First-principles data

Within PBEsol, ScYZn$_6$ (space group P4/mmm) is found to have a ΔE$_f$ of -0.3 eV per atom.
Within PBEsol, NiSiO3 (space group R-3) is found to have a ΔE$_f$ of -1.9 eV per atom.
Within r²SCAN, MgAl2Te4 (space group I422) is found to have a ΔE$_f$ of -0.5 eV per atom.
HfIr$_7$ (space group Fm$\bar{3}$m) was studied in r²SCAN, where its ΔE$_f$ equals -0.4 eV per atom.
Within SOGGA, CNV$_2$ (space group Amm2) is found to have a ΔE$_f$ of -0.6 eV per atom.
Within r²SCAN, K2CaMgP2 (space group P-4m2) is found to have a ΔE$_f$ of -0.9 eV per atom.
Al$_3$As$_4$N$_2$Sb$_3$ (space group P3m1) was studied in PBEsol, where its ΔE$_f$ equals 0.1 eV per atom.
GeYZr (space group P4/nmm) was studied in r2SCAN+SOC, where its ΔE$_f$ equals -0.8 eV per atom.
Li3H2F (space group P-3m1) was studied in vdW-DF-cx, where its ΔE$_f$ equals -1.4 eV per atom.
HfMgPd (space group P4/nmm) was studied in BEEF-vdW, where its ΔE$_f$ equals -0.5 eV per atom.
AlBa$_3$O$_5$ (space group I4/mcm) was studied in r²SCAN, where its ΔE$_f$ equals -2.8 eV per atom.
GeNbPd (space group P6$_3$mc) was studied in MS2, where its ΔE$_f$ equals -0.5 eV per atom.
Within r2SCAN+rVV10, Ba$_3$Ga$_4$Si$_4$Sr (space group P$\bar{6}$m2) (remark: doubtful: it includes the strain energy of another functional's geometry) is found to have a ΔE$_f$ of -0.6 eV per atom.
GeP$_3$Ta$_4$ (space group C2) was studied in r2SCAN+SOC, where its ΔE$_f$ equals -0.8 eV per atom.
Within HSE06, Au$_2$BaSn$_2$ (space group P2$_1$/m) is found to have a ΔE$_f$ of -0.6 eV per atom.
Within PBEsol, CGaNbTi (space group P$\bar{6}$m2) is found to have a ΔE$_f$ of -0.8 eV per atom.
Within r2SCAN-L, FRuTe (space group P3m1) (remark: doubtful: it includes the strain energy of another functional's geometry) is found to have a ΔE$_f$ of -0.6 eV per atom.
Within LDA, W4CuGa (space group I422) (remark: doubtful: it includes the strain energy of another functional's geometry) is found to have a ΔE$_f$ of 0.3 eV per atom.
CuSi2 (space group P4/mmm) was studied in r²SCAN, where its ΔE$_f$ equals 0.3 eV per atom.
Pt$_2$RhZn (space group Cmmm) was studied in LDA, where its ΔE$_f$ equals -0.3 eV per atom.
F$_6$LiNaTi (space group P312) was studied in r²SCAN, where its ΔE$_f$ equals -3.5 eV per atom.
Within PBEsol, GeHf$_2$O$_8$Sn (space group Cmmm) is found to have a ΔE$_f$ of -2.7 eV per atom.
Within HSE06, IrMoTiV (space group F$\bar{4}$3m) (remark: doubtful: it includes the strain energy of another functional's geometry) is found to have a ΔE$_f$ of -0.7 eV per atom.
Within BLYP, MnCo2Sn4 (space group R-3m) (remark: doubtful: it includes the strain energy of another functional's geometry) is found to have a ΔE$_f$ of 0.4 eV per atom.